crystal, symmetry, case, theory, result
monoclinic HfTaTeSSe2, #12, biaxially strained by +0.8% in the (010) plane, r²SCAN+D3(BJ), density of states within about 0.4 eV of the Fermi energy 0.369 states/eV per atom; elastic strain energy 0.684 meV/atom; average in-plane stress (tensile positive) 0.639 GPa
tetragonal Cr4BC, #97, biaxially strained by +0.8% in the (001) plane, r2SCAN meta-GGA, cell parameter a 5.070 Å; c 4.234 Å; crystal density 7.043 g/cc; mean distance to the closest neighbouring atom 2.148 Å; shortest center-to-vertex distance in the Cr coordination polyhedron 2.163 Å; distance from chromium to the furthest atom in its first coordination sphere 2.717 Å